Simulation summary

Within PBEsol, trigonal HgCdBeS3 (space group P3m1) is found to have a direction-averaged hole mass m_h (harmonic mean) of 0.324 m₀, a VRH shear modulus G of 19.82 GPa, an E_VRH of 54.00 GPa, a c11 of 82.25 GPa and a c12 of 48.48 GPa.

rhombohedral SrNa4As2 (space group R-3m) was studied in M11, where its calculated minimum direct band gap equals 4.962 eV.

trigonal Cs6OPo2 (space group P-3m1) was studied in MS-B86bl, where its formation enthalpy equals -0.90 eV per atom.

Within r2SCAN, monoclinic Ga3Tl2P3S3 (space group Pm) is found to have a calculated band gap of 0.96 eV.